Within transition-state theory on rev-vdW-DF2//r²SCAN+rVV10 (no better than guessing on published processes), the initial uptake of MoO2Cl2 after the inhibitor butanoic acid (100 Pa; a full layer wherever it stays) on bare Mo(110) vs. a-SiO₂ (4.1 OH/nm²) (precursor partial pressure 10 Pa) (remark: this method missed its lab check on sticking probabilities; first steps on ideal surfaces, not a film's selectivity; one patch of a glass that a learned potential made; the slab has a lower form; this approach missed its lab check on selectivity; uptake on SiO2 is rough) is found to have a log10 of the uptake rate on Mo(110) over that on SiO2 (250 °C) of 10.1.